r2SCAN meta-GGA gives neutral V<sub>Sn</sub> in Al<sub>2</sub>O<sub>4</sub>Sn [Ama2] (42-atom simulation cell, with respect to the elemental phases) a defect formation enthalpy ΔH<sub>f</sub> of 4.64 eV.
HSE06+D3(BJ) gives Sb2Se2Te [R-3m] a calculated widest gap in the density of states around E<sub>F</sub> of 0.693 eV and a calculated highest occupied to lowest unoccupied eigenvalue gap of 0.693 eV.
rVV10 gives neutral Vac<sub>Se</sub> (next to 1 Mo and 2 V) in MoSe<sub>4</sub>V [Pmma] (24-atom simulation cell, with respect to the elemental phases) a defect formation enthalpy ΔH<sub>f</sub> of 2.24 eV.
WC gives CaMg2Tl4Al2 [C2/m] (remark: doubtful: the cell and its end members may not have kept one structure) an E<sub>mix</sub> (ref. Ca<sub>3</sub>Tl<sub>4</sub>Al<sub>2</sub> and Mg<sub>3</sub>Tl<sub>4</sub>Al<sub>2</sub>, both C2/m) of 4.783 meV per atom.